According to r²SCAN, PtNiAl<sub>2</sub> [I-4m2, tetragonal] has an in-plane ρλ product of 11.59 10⁻¹⁶ Ω m², a ρλ along the c-axis of 20.26 10⁻¹⁶ Ω m² and an E − E(Fm-3m) of 46.58 meV per atom.
At the GGA-PBEsol level, V2TaSn [Cmcm] (-2.25% biaxial strain in the (001) plane, other dimensions held) (remark: without LO-TO splitting) shows a top zone-centre optical mode of 318 1/cm.
When unstrained VB (Cmcm) is measured, the band gap is 0 eV (metallic, no gap). At the HSE06 level, CrB-type VB [Cmcm] (-1.6% uniaxial strain along [010]) shows a calculated band gap of 0.00 eV.
At the PET-OMat-S (machine-learned potential) level, Zr<sub>2</sub>AuAg [Cmmm, orthorhombic] shows a formation energy from the elements of -0.27 eV/atom.
At the LDA level, L12 Cu<sub>3</sub>Al shows a density of states N(E) averaged over approximately E<sub>F</sub> ± 0.2 eV of 0.291 states/eV per atom and an average v<sub>F</sub> of 10.64 10⁵ m/s.
According to HSE06, Cu<sub>2</sub>AlSi [Fm-3m, cubic] has a calculated band gap of 0.00 eV.
At the GGA-PBEsol level, Hf<sub>2</sub>TiS<sub>2</sub>Se<sub>4</sub> [P3m1, trigonal] (biaxially strained by -1.5% in the (0001) plane) shows a calculated band gap of 0.00 eV.
At the GGA-PBEsol level, HgSnSe [Cmme, orthorhombic] (remark: without LO-TO splitting) shows a top zone-centre optical mode of 133 1/cm.
At the SOGGA level, GeSn<sub>2</sub>Si [Cm, monoclinic] shows a density of states N(E) averaged over approximately E<sub>F</sub> ± 0.4 eV of 0.123 states/eV per atom and an enthalpy of mixing ΔH<sub>mix</sub> from the Cmme end members GeSi<sub>3</sub> and GeSn<sub>3</sub> of 65.73 meV per atom.
According to MACE-MPA-0 (machine-learned potential), TiHfCr<sub>4</sub> [F-43m, cubic] has a VRH shear modulus G of 45.48 GPa, an aggregate Young's modulus Y (VRH) of 125.5 GPa, a C11 of 209.4 GPa, a C12 of 155.3 GPa, a C44 of 64.44 GPa and a VRH Poisson's ratio of 0.379.
At the rSCAN level, Sc<sub>2</sub>SbTe [R-3m, rhombohedral] shows a density of states N(E) averaged over approximately E<sub>F</sub> ± 0.2 eV of 0.523 states/eV per atom and an average v<sub>F</sub> of 4.834 10⁵ m/s.
According to GGA-PBEsol, In3SbTe2 [Immm] (at 1.5 GPa) has a calculated band gap of 0.00 eV.
At the MS-PBEl level, Zn<sub>3</sub>PI<sub>3</sub> [Pm, monoclinic] shows a m<sub>h</sub>* (harmonic average over directions) of 0.841 mₑ.
According to GGA-PBEsol, BaZn2Al3 [P6/mmm] has an electron-phonon resistivity at 300 K of 13.8 μΩ cm.
According to r²SCAN, LuAg<sub>2</sub>GaS<sub>4</sub> [I-4, tetragonal] has a m<sub>h</sub>* (harmonic average over directions) of 2.147 mₑ.
According to HSE06, LaRh<sub>2</sub>Si<sub>2</sub>P [I4/mmm, tetragonal] has a lowest Γ-point phonon frequency excluding acoustic modes (imaginary reported as negative) of -73.68 1/cm.
According to r2SCAN+rVV10, 2H-WTe2 [P63/mmc] (remark: without LO-TO splitting) has a top zone-centre optical mode of 247 1/cm.
According to HSE06, V<sub>3</sub>Cu [Cmmm, orthorhombic] (remark: without LO-TO splitting) has a top zone-centre optical mode of 251 1/cm.
According to rVV10, Sn<sub>7</sub>GeAs<sub>8</sub>Se<sub>8</sub> [P2, monoclinic] (at a pressure of 2 GPa) has a mean atomic volume of 27.8 Å³ per atom.
According to GGA-PBEsol, HfTiNi<sub>2</sub>W<sub>2</sub> [Imm2, orthorhombic] has a bulk modulus B of 206 GPa.
At the r²SCAN level, ScAl<sub>3</sub>N<sub>4</sub> [Amm2, orthorhombic] shows a mean atomic volume of 11.4 Å³ per atom.
At the HSE12 level, CdGaAlSSe<sub>3</sub> [P1, triclinic] (biaxially strained by +1% in the (001) plane) shows a mean atomic volume of 25.6 Å³ per atom.
At the GGA-PBEsol level, Sr<sub>4</sub>S<sub>3</sub>Se [Pm-3m, cubic] shows a m<sub>h</sub>* (harmonic average over directions) of 0.465 mₑ, a VRH shear modulus G of 33.12 GPa, an aggregate Young's modulus Y (VRH) of 81.69 GPa, a C11 of 118.3 GPa and a C12 of 17.44 GPa.
At the SevenNet-l3i5 (machine-learned potential) level, NiAu<sub>7</sub> [Fm-3m, cubic] shows a bulk modulus B of 161 GPa.